Q: What does GGA-PBEsol give for zincblende cadmium(II) sulfide (110) [F-43m, cubic] (thickness t = 10.3 Å)?
A: The surface formation energy is 0.43 J/m^2.

Q: What does GGA-PBEsol give for hcp aluminum (10-10) [P63/mmc, hexagonal] (thickness t = 14.8 Å)?
A: The surface formation energy is 0.98 J/m^2.
As measured, Al (fcc, Fm-3m) has a mean surface energy of 1.169 J/m² (polycrystal, ultrasonic measurement).

Task: estimate the PET-MAD-S 1.6 (machine-learned potential) result for In4AuIr (11-20) [R-3m, rhombohedral] (thickness t = 9.2 Å).
Answer: surface formation energy 0.91 J/m^2

Task: estimate the r²SCAN+D3(BJ) result for the (11-20) surface plane of ScAlO3 (scandium aluminate) [R3c, rhombohedral] (thickness t = 7.7 Å).
Answer: surface formation energy 1.95 J/m^2

Task: estimate the MACE-MPA-0 (machine-learned potential) result for the (11-20) surface of Ni3N [P6322] (11.5 Å film).
Answer: surface formation energy 2.12 J/m^2

Task: estimate the WC result for the (100) surface plane of InBi (indium bismuthide) [P4/nmm, tetragonal] (thickness t = 14.9 Å) (remark: doubtful: it includes the strain energy of another functional's geometry).
Answer: surface formation energy 0.50 J/m^2

Task: estimate the GGA-PBEsol result for the (11-20) surface of LaYO3 [P-3m1] (5.7 Å film).
Answer: surface formation energy 1.29 J/m^2

Task: estimate the GGA-PBEsol result for PtSeTe (10-10) [P-3m1, trigonal] (thickness t = 17.0 Å).
Answer: surface formation energy 0.76 J/m^2

Task: estimate the GGA-PBE result for α-copper indium diselenide (110) (thickness t = 6.1 Å).
Answer: surface formation energy 0.34 J/m^2

Task: estimate the WC result for the (100) surface plane of WAs2 (tungsten diarsenide) [C2/m, monoclinic] (thickness t = 16.0 Å) (remark: doubtful: it includes the strain energy of another functional's geometry).
Answer: surface formation energy 1.42 J/m^2

Q: What does SevenNet-l3i5 (machine-learned potential) give for Al2SrSi2 (10-11) [P-3m1, trigonal] (thickness t = 13.0 Å)?
A: The surface formation energy is 0.60 J/m^2.

Task: estimate the PET-MAD-S 1.6 (machine-learned potential) result for the (11-20) surface of In3AlP4 [P3m1] (4.1 Å film).
Answer: surface formation energy 0.59 J/m^2

Q: What does DFT-LDA give for ordered Zr0.5Ti0.5N (11-20) [R-3m, rhombohedral] (thickness t = 7.8 Å) (remark: doubtful: it includes the strain energy of another functional's geometry)?
A: The surface formation energy is 3.17 J/m^2.

Q: What does rigid-ion Morse (force field) give for ilmenite-type zinc metastannate (0001) (thickness t = 4.8 Å)?
A: The surface formation energy is 0.80 J/m^2.

Task: estimate the GGA-PBEsol result for the (100) surface plane of TiSe (titanium monoselenide) [Pnma, orthorhombic] (thickness t = 9.6 Å) (remark: doubtful: the cells may differ in a second way, such as a distortion that only some of them made, so their differences needn't come from the stated change).
Answer: surface formation energy 1.40 J/m^2

Task: estimate the PW91 result for the (001) surface of W3Mo2 [C2/m] (5.0 Å film) (remark: doubtful: it includes the strain energy of another functional's geometry).
Answer: surface formation energy 3.25 J/m^2

Task: estimate the DFT-LDA result for ordered NiGe0.5Si0.5 (010) [Pmc21, orthorhombic] (thickness t = 16.9 Å) (remark: doubtful: it includes the strain energy of another functional's geometry).
Answer: surface formation energy 2.40 J/m^2

Task: estimate the GGA-PBE result for ordered Ga0.5In0.5As0.5Sb0.5 (11-20) [R3m, rhombohedral] (thickness t = 4.4 Å).
Answer: surface formation energy 0.26 J/m^2

Q: What does PBEsol+D3 give for the (100) surface of orthorhombic ZnGeN2 [Pna21] (8.2 Å film) (remark: doubtful: it includes the strain energy of another functional's geometry)?
A: The surface formation energy is 2.18 J/m^2.

Task: estimate the GGA-PBE result for TiCu2Co (110) [P4mm, tetragonal] (thickness t = 8.6 Å) (remark: doubtful: it includes the strain energy of another functional's geometry).
Answer: surface formation energy 1.71 J/m^2

Q: What does PET-OMAD-S (machine-learned potential) give for CuSrP (11-20) [P63/mmc, hexagonal] (thickness t = 4.1 Å)?
A: The surface formation energy is 0.96 J/m^2.

Task: estimate the GGA-PBEsol result for the (100) surface plane of PbBr2 (lead dibromide) [P42/mnm, tetragonal] (thickness t = 7.0 Å).
Answer: surface formation energy 0.12 J/m^2

Q: What does r²SCAN+rVV10 give for the (0001) surface of eta-TiNi3 [P63/mmc] (14.6 Å film) (remark: doubtful: it includes the strain energy of another functional's geometry)?
A: The surface formation energy is 2.64 J/m^2.

Task: estimate the MACE-MPA-0 (machine-learned potential) result for BAl2As2Sb (100) [Imm2, orthorhombic] (thickness t = 3.9 Å).
Answer: surface formation energy 0.53 J/m^2

Q: What does r2SCAN meta-GGA give for SnWTe4 (110) [Imma, orthorhombic] (thickness t = 11.1 Å)?
A: The surface formation energy is 0.13 J/m^2.

Task: estimate the WC result for the (11-20) surface plane of CuCrS2 (copper chromium disulfide) [R3m, rhombohedral] (thickness t = 6.9 Å) (remark: doubtful: it includes the strain energy of another functional's geometry).
Answer: surface formation energy 0.75 J/m^2

Q: What does optB86b-vdW give for the (100) surface of Lu2Pd2In [P4/mbm] (11.3 Å film) (remark: doubtful: it includes the strain energy of another functional's geometry)?
A: The surface formation energy is 1.51 J/m^2.

Q: What does r²SCAN+rVV10 give for the (100) surface of Cu3In2AlO6 [C2/m] (10.1 Å film) (remark: doubtful: it includes the strain energy of another functional's geometry)?
A: The surface formation energy is 1.54 J/m^2.

Q: What does PET-OMAD-S (machine-learned potential) give for AuPt (110) [P4/mmm, tetragonal] (thickness t = 12.1 Å)?
A: The surface formation energy is 1.64 J/m^2.

Task: estimate the r2SCAN meta-GGA result for the (010) surface of monoclinic NaOH [P21/m] (11.8 Å film).
Answer: surface formation energy 0.51 J/m^2

Q: What does MACE-MPA-0 (machine-learned potential) give for the (010) surface of ZrS2 [P21/c] (12.7 Å film)?
A: The surface formation energy is 0.82 J/m^2.

Q: What does PET-OMAD-S (machine-learned potential) give for CsCl-type cesium iodide (110) (thickness t = 15.9 Å)?
A: The surface formation energy is 0.11 J/m^2.